Calculated properties

DFT-r2SCAN run on amorphous mixed oxide of indium, gallium and zinc in the atomic proportions 3:1:1, O atom (bonded to 4 In; 3.77 Å from the defect) at interstitial H (charge +1; as a hydroxyl; nearest metals Ga at 2.4 Å, Zn at 2.4 Å, Zn at 2.7 Å, In at 3.0 Å and In at 3.2 Å) (remark: not checked against measurements; a learned potential made the glass; without the cell's charged background, about 0.2 eV higher per unit of positive charge; with the core hole its sign may differ) finished: initial-state O 1s binding-energy shift (relative to its element's mean in the defect-free film) = 0.83 eV, initial-state O 1s binding-energy shift (relative to the same atom without the defect) = 0.13 eV
DFT-r2SCAN run on rutile GeO2 [P4_2/mnm], Fe replacing Ge, global-minimum configuration found for each charge state (remark: the supercell may bias an open shell's anisotropy; not checked against measurements) finished: lowest principal value of the elastic dipole (positive if it expands the crystal) (charge +1, Fermi level at the valence band top) = -3.3 eV, middle principal value of the elastic dipole (positive if it expands the crystal) (charge +1, Fermi level at the valence band top) = -2.0 eV, highest principal value of the elastic dipole (positive if it expands the crystal) (charge +1, Fermi level at the valence band top) = 2.3 eV